{"compound": "thermal ALD of RuAl on Al/Ru-terminated RuAl(110) from Ru(acac)2(CO)2, then Al(C2H5)3", "system": "doses: 10 Pa for 2 s then 100 Pa for 10 s, with 5 s purges, acac: acetylacetonate", "method": "a mean-field microkinetic model on optB88-vdW//rev-vdW-DF2 (worse than guessing on published processes)", "remark": "this model missed its lab check; the model has no sink for the precursor's carbon, so any that stays limits growth; no growth of RuAl, with solid Al2O3 favoured; that may be false, as this functional puts deposition too far uphill; the co-reactant alone keeps depositing its own metal", "net Al growth per cycle at 300 °C [atoms/nm²]": 0.040, "net Ru growth per cycle at 300 °C [atoms/nm²]": 0.00}
{"compound": "thermal ABC-type ALD of CoAl (A = Co₂(CO)₈, B = Al(CH₃)₃, C = H₂) on Al/Co-terminated CoAl(110)", "system": "doses: 10 Pa for 2 s then 100 Pa for 10 s then 100 Pa for 10 s, with 5 s purges", "method": "a mean-field microkinetic model on r2SCAN+rVV10//rev-vdW-DF2 (worse than guessing on published processes)", "remark": "this model missed its lab check; growth from the precursor alone may be false; the model has no sink for the precursor's carbon, so any that stays limits growth; the slab's lower magnetic state isn't used; unlimited, CVD-like growth from an endless supply of gas, off the film's composition, with solid C favoured", "net Al growth per cycle at 400 °C [atoms/nm²]": 12}
{"compound": "thermal ALD of NiAl on Al-terminated NiAl(100) from Ni(tmeda)Cl2, then AlH(CH3)2", "system": "doses: 10 Pa for 2 s then 100 Pa for 10 s, with 5 s purges, tmeda: tetramethylethylenediamine", "method": "a mean-field microkinetic model on RPBE//rev-vdW-DF2 (worse than guessing on published processes)", "remark": "this model missed its lab check; growth from the precursor alone may be false; the precursor already loosens a ligand as it lands; the model has no sink for the precursor's carbon, so any that stays limits growth; the precursor may be bound too weakly, as this method favours another spin; saturation is unsure, as dense layers rebuild the surface; the cycles deposit an excess of the co-reactant's metal, off the film's composition, with solid C favoured; the amount may depend on the film's assumed reach; the co-reactant alone keeps depositing its own metal", "net Al growth per cycle at 200 °C [atoms/nm²]": 58, "net Ni growth per cycle at 200 °C [atoms/nm²]": 18}